First-principles data

| Compound | Symmetry | Method | Result |
|---|---|---|---|
| GaPdSc | P6̄2m, #189 | DFT (r2SCAN) | shear modulus of elasticity 38.0 GPa; Young's modulus of elasticity 103 GPa; lateral contraction ratio ν 0.35; ρ 7.13 g/cm³; bulk modulus 114 GPa; AU 1.1 |
| Nd₃Se₄ | I4̄3d, #220 | r2SCAN+rVV10 | mean Nd Bader volume 19.7 Å3; mean Se Bader volume 29.2 Å3 |
| GaCuP₂Cl₄ | Ccce, #68 | r2SCAN+rVV10 | ratio of bulk modulus to shear modulus 2.04; longitudinal wave speed cL 2.88 km/s; shear sound velocity 1.57 km/s; average sound velocity 1.75 km/s; Debye temperature (ΘD) 180 K; minimum lattice thermal conductivity 0.40 W/(m K) |
| RbNa2ScI6 | R3 | r2SCAN+rVV10 | calculated band gap Eg 2.8 eV |
| Y5Ni6 | Cmmm | DFT (r2SCAN) | ε2^inter(0.5 eV) 55; ε2^inter(0.75 eV) 37; ε2^inter(1 eV) 34; ε2^inter(1.25 eV) 31; ε2^inter(1.5 eV) 28; ε2^inter(2 eV) 22 |
| Hf₆C₃ON₂ | C2/m, #12 | DFT (r2SCAN) | DOS at EF 0.22 per eV per atom |
| RuNaCl₆ | R3̄m, #166 | r2SCAN+rVV10 | n-type DOS effective mass 4.3 m_e; effective density of states in the conduction band at 300 K 2.2e+20 cm⁻³; energy offset of the next same-spin conduction band 0.07 eV; hole effective mass 3.6 m_e; hole density-of-states effective mass 3.0 m_e; valence-band effective DOS at 300 K 1.3e+20 cm⁻³ |
| NbPt6Sn | P4/mmm | DFT (r2SCAN) | ΔHf -0.5 eV/atom |
| AgCs₂Sb | Cmcm, #63 | r2SCAN+rVV10 | calculated band gap Eg 1.4 eV |
| K2PrZr(PO4)3 | P213 | DFT (r2SCAN) | closest P–O contact distance 1.52 Å; closest Zr–O contact distance 2.07 Å; closest Pr–O contact distance 2.37 Å; closest K–O contact distance 2.80 Å |
| Fe3PtAl4 | P4/mmm | DFT (r2SCAN) | closest Fe–Al contact distance 2.51 Å; closest Pt–Al contact distance 2.60 Å |
| ZnAuZr₂ | P4/mmm, #123 | DFT (r2SCAN) | density of states at the Fermi level with spin-orbit coupling 0.88 per eV per atom |
| Fe5Te4 | C2/m | DFT (r2SCAN) | calculated electronic band gap Eg with SOC included 0.00 eV |
| Fe7Ge4 | P-6m2 | DFT (r2SCAN) | Drude plasma frequency 4.59 eV; root mean square (RMS) electron velocity on the Fermi surface 4.83 ×10⁵ m/s; ρλ 13.4 ×10⁻¹⁶ Ω m²; ωp,min 3.32 eV; maximum plasma frequency 5.11 eV; resistivity scaling figure of merit ρλ for the best axis 10.9 ×10⁻¹⁶ Ω m² |
| GaAuTe₂ | Ibam, #72 | r2SCAN+rVV10 | 5d orbital population per Au atom (occupied states) 9.8; barycentre of the filled part of the Au 5d band referenced to the Fermi energy -3.30 eV; 4s orbital population per Ga atom (occupied states) 1.2; barycentre of the filled part of the Ga 4s band referenced to the Fermi energy -6.84 eV; 4p orbital population per Ga atom (occupied states) 1.9; 5s orbital population per Te atom (occupied states) 1.7 |
| C₃H₈N₂S₂ | P2₁/c, #14 | r2SCAN+rVV10 | n-type DOS effective mass 2.2 m_e; effective density of states in the conduction band at 300 K 8e+19 cm⁻³; energy of the next conduction band above the lowest one 0.02 eV; hole effective mass 17 m_e; hole density-of-states effective mass 20 m_e; valence-band effective DOS at 300 K 2.2e+21 cm⁻³ |